Computed values

1. FeAg2CuO4 (P2/m): r2SCAN-L DOS within ~0.2 eV of E$_F$ 0.517 states/eV per atom, spin polarisation near the Fermi level -22.96 %, maximum spin magnetic moment on a single atom 1.409 μB
2. VRh (P4/mmm), +1.12% shear strain between [110] and [001]: r2SCAN+SOC DOS within ~0.2 eV of E$_F$ 1.041 states/eV per atom, average v$_F$ 4.513 10⁵ m/s, E$_{strain}$ 0.688 meV per atom, shear stress 1.432 GPa
3. Nb2Ni5Pd5 (Pmmm): PET-OMat-S (machine-learned potential) atomic volume 13.8 Å^3/atom
4. Lu5Se4S (I4/mmm), -1% biaxial strain in the (001) plane: PBEsol (remark: doubtful) E$_{strain}$ 2.812 meV per atom
5. Sr$_2$MnNbO$_6$ (Fm$\bar{3}$m), Fm-3m starting geometry: PBEsol (remark: doubtful) formation energy per atom -2.78 eV per atom
6. In$_2$PAs (P$\bar{4}$m2): PBEsol (remark: doubtful: the gap is so narrow that the bands may be crossed or inverted) theoretical band gap 0.06 eV
7. CsZnP (P$\bar{6}$m2), -2.4% axial strain in the [1$\bar{1}$00] direction: r2SCAN0+SOC atomic volume 27.8 Å^3/atom
8. C20H8I2Mn2O8S2 (P-1): r2SCAN+rVV10 modulus of rigidity (Hill average) 5.77 GPa, E$_{Hill}$ 14.98 GPa, Poisson's ratio (Hill) 0.298
9. CdMg$_3$Zn$_4$Se$_8$ (P3m1): PET-OMAD-S (machine-learned potential) elastic stiffness coefficient c$_{44}$ 14.99 GPa, Poisson's ratio (Hill) 0.344, speed of sound (longitudinal, polycrystalline) 4.138 km/s, polycrystalline shear wave velocity 2.019 km/s, Debye temperature from elastic wave velocities 232.7 K
10. Ni$_3$Sn$_4$ (C2/m), applied [001]–[010] shear of +1.5%: PBEsol DOS within ~0.2 eV of E$_F$ 0.403 states/eV per atom, E$_{strain}$ 0.753 meV per atom, shear stress 0.931 GPa
11. Ta$_4$VMn$_5$ (P4/mmm): r2SCAN unit-cell edge length a 3.012 angstrom, c-axis length 15.04 angstrom, volumetric mass density 12.77 g/cm3, mean NN distance 2.600 angstrom
12. Co$_2$Ag$_2$Cu (R3m): EAM (force field) (remark: without LO-TO splitting) highest phonon wavenumber at q = 0 (without LO–TO splitting) 249 cm^-1
13. CdTlSbS (R3m): HSE06 theoretical band gap 0.00 eV
14. Pt$_7$Ni (Fm$\bar{3}$m), -2% axial strain in the [111] direction: HSE06 theoretical band gap 0.00 eV
15. rocksalt CdS (Fm$\bar{3}$m), -1.5% equibiaxial strain in (110): HSE06 theoretical band gap 1.13 eV; vs observed: unstrained CdS (wurtzite, P63mc): band gap 2.5 eV
16. NbMoInC (P$\bar{3}$m1): WC DOS within ~0.2 eV of E$_F$ 0.541 states/eV per atom